Calculated properties

Within DD-PBE0, substitutional N at the O site in low-density amorphous InGaZnO4 (ρ = 4.75 g/cm³) (O site, original bond lengths 1.86 Å (Ga) and 1.96, 2.00, 2.07 Å (Zn)) (remark: a learned potential made the glass; not checked against measurements, and a related check on crystals missed; one site in one model) is found to have a transition level (+/-) below Ec of 1.92 eV and a transition level (+/-) above Ev of 1.85 eV.